Calculated properties

r²SCAN+rVV10 gives a free-standing (100) slab of antipolar orthorhombic (Pbca) ZrO2 with 6 cation layers (10.1 × 5.3 × 5.1 Å cell setting, +3% equibiaxial strain, adsorbate-free) (remark: not checked against measurements; it may have no barrier to the lower form; only metastable) a surface stress along the 5.24 Å cell edge (tensile positive) of -2.76 N/m, a diagonal component of the surface stress tensor perpendicular to the 5.24 Å lattice vector (tension taken as positive) of -0.52 N/m and a surface shear stress magnitude along the 5.24 Å cell vector of 0.00 N/m.